Calculated properties

amorphous indium gallium zinc oxide with an atomic ratio of In:Ga:Zn = 4:2:3, O atom (bonded to 1 In, 2 Ga and 1 Zn at 1.86 to 2.17 Å), defect-free, quenched sample 1 | LAK on r²SCAN geometries (remark: such values missed their lab check; a learned potential made the glass) | quadrupole coupling C_Q of ¹⁷O 2.85 MHz
surface reaction SiF₂CH₃_ads → SiFCH₃_ads + F_ads on single-crystal Ir(111) | rev-vdW-DF2 | Si-F distance in the transition state (breaking bond) 2.44 Å | magnitude of the transition state's imaginary frequency (rigid slab) 194 cm-1 | net Bader charge on the adsorbate in the transition state 0.17 e | zero-point correction to the forward barrier -0.05 eV
surface reaction BH₂I_ads → BHI_ads + H_ads on single-crystal Cu(111) | harmonic transition-state theory on RPBE//rev-vdW-DF2 (remark: only an estimate, as no saddle converged; a reactant or product has no intact minimum) | log10 of the backward rate constant in s⁻¹ (300 °C, per site at unit coverages) 9.4
the reaction Ni(acac)2(g) + 2 SiH3Cl(g) → NiSi2(s) + 2 CH3C(O)CHCCH2(g) + H2(g) + 2 HCl(g) + 2 H2O(g), acac: acetylacetonate | ωB97M-V with measured sublimation enthalpies and rev-vdW-DF2's formation energy of the solid (remark: this method missed its lab check) | reaction enthalpy at 298 K 3.08 eV